Cu(001) on a N-terminated Ta₂N(−12−11) (ε-Fe2N structure) substrate; r2SCAN+rVV10; W_sep 2.85 J/m2; adhesion work (no more than twice the surface energy of the metal) 2.85 J/m2; equilibrium wetting angle θeq 65.6 degrees; vertical distance across the interface 1.38 Å
Cr3Zr on amorphous HfO2; r2SCAN meta-GGA (remark: a learned potential made the glass; this method failed a lab check: effective work function on HfO₂); EWF 3.68 eV
Ni₃Se₂(10-11) [R32]/BaZrO₃(100) [Pm-3m] stack; r2SCAN+rVV10; shortest interatomic distance across the interface 2.08 Å; interface dipole barrier 2.84 eV
P63/mmc Mg(0001) on R-3c Fe2O3(01-12), fit 3; r2SCAN+rVV10 with HSE06 band edges (remark: this method failed a lab check: a barrier's change between two metals on one substrate); Schottky barrier to the conduction band 1.04 eV; Schottky barrier to the valence band 2.40 eV